1. free-standing (111) slab of polar orthorhombic (Pca21) HfO2 with 5 cation layers, polar axis c, with 1 × (O replaced by 2 Cl) on each face per 45 Å² cell: r2SCAN+rVV10 (remark: not checked against measurements; it may have no barrier to the lower form; only metastable) vacuum level (VL) offset of the +P face with respect to the −P face -2.05 eV, Δ(E_vac − E_VBM) relative to the bare film (bulk VBM, mean of the two faces) 0.77 eV